DFT results

r²SCAN+D3(BJ) gives a He_i^{0} center in MgTe in R-3m, #166 (28-site supercell, μ_Mg at the Mg-rich limit) a formation energy E_f of 0.30 eV.